First-principles data

Task: estimate the r2SCAN+rVV10 on rev-vdW-DF2 geometries result for an ordered monolayer of the thiol C11H24S (R-SH → RS* + ½ H2, R = undecyl) on unmodified iridium (111) (1-molecule cell, 5.24 molecules/nm²) (remark: not checked against measurements).
Answer: work function of the uncoated surface 5.64 eV

Q: What does rev-vdW-DF2 give for an ordered monolayer of the thiol C10H5F17S (R-SH → RS* + ½ H2, R = 1H,1H,2H,2H-perfluorodecyl) on unmodified aluminum (111) (1-molecule cell, 2.42 molecules/nm²) (remark: not checked against measurements)?
A: The work function of the uncoated surface is 4.27 eV.